DFT results

We ran DFT-r2SCAN on Na3V6N11 (P4bm) (at 4 GPa) and found that its electron effective mass m* is 1.65 m_e.
When Li2CuCl3 (P-3m1) is calculated with DFT-PBEsol, the electron effective mass m* is 0.42 m_e.
We ran DFT-PBE on LiBi2NbO6 (Pm) (remark: doubtful) and found that its electron effective mass m* is 1.03 m_e.
We ran LAK on mullite-type Bi2Al4O9 (ε_biax = -0.75% in the (001) plane) and found that its electron effective mass m* is 0.58 m_e.